Within r2SCAN+rVV10, Cs3AsTe3 (P213) is found to have a shear modulus of 4 GPa and a Young's modulus of 11 GPa.

CaMgTe$_2$ (P$\bar{3}$m1) was studied in r2SCAN+rVV10, where its shear modulus equals 28 GPa and its Young's modulus equals 69 GPa.

FeAlN$_2$ (Pna2$_1$) was studied in DFT-r2SCAN, where its shear modulus equals 89 GPa and its Young's modulus equals 231 GPa.

Within r2SCAN+rVV10, KOH (potassium hydroxide) (Cmc2$_1$) is found to have a shear modulus of 14 GPa and a Young's modulus of 38 GPa.

BeGeF6 (R-3) was studied in DFT-r2SCAN, where its shear modulus equals 61 GPa and its Young's modulus equals 138 GPa.

Within DFT-r2SCAN, Al (aluminum) (I$\bar{4}$3m) (without spin polarization) is found to have a shear modulus of 25.6 GPa and a Young's modulus of 69.8 GPa. When Al (Fm-3m) is measured, the shear modulus is 26 GPa (typical value). When Al (fcc, Fm-3m) is measured, the Young's modulus is 72 GPa (293 K).

Within DFT-r2SCAN, CuVMoO$_6$ (C2) is found to have a shear modulus of 79 GPa and a Young's modulus of 202 GPa.

Y$_3$Sb$_5$O$_{12}$ (I$\bar{4}$3m) was studied in DFT-r2SCAN, where its shear modulus equals 47 GPa and its Young's modulus equals 116 GPa.

Within r2SCAN+U, SmMoO$_3$ (Pnma) is found to have a shear modulus of 71.9 GPa and a Young's modulus of 191 GPa.

Within DFT-r2SCAN, lanthanum stannate pyrochlore is found to have a shear modulus of 86 GPa and a Young's modulus of 221 GPa.

Within DFT-r2SCAN, KCoAs (P4/nmm) is found to have a shear modulus of 9 GPa and a Young's modulus of 23 GPa.

Within DFT-PBEsol, Ba$_2$AgO$_3$ (Immm) is found to have a shear modulus of 40 GPa and a Young's modulus of 104 GPa.

jacobsite (Mn ferrite) was studied in r2SCAN+U, where its shear modulus equals 65 GPa and its Young's modulus equals 173 GPa.

Within DFT-r2SCAN, LiHf$_2$Ta$_3$P$_6$ (P6$_3$/mcm) is found to have a shear modulus of 88 GPa and a Young's modulus of 218 GPa.

AgCuHgGeTe4 (I-4) was studied in r2SCAN+rVV10, where its shear modulus equals 17 GPa and its Young's modulus equals 47 GPa.

Within DFT-r2SCAN, Pa$_2$U$_2$C$_3$ (C2/m) is found to have a shear modulus of 54 GPa and a Young's modulus of 135 GPa.